DFT results

With r²SCAN with semicore states, we obtain for an In atom (bonded to 6 O at 2.13 to 2.32 Å) in amorphous In-Ga-Zn oxide (In:Ga:Zn = 3:2:1) (defect-free, quenched sample 8) (remark: such values missed their lab check, which had only other elements; a learned potential made the glass) a ¹¹⁵In C_Q of 205 MHz.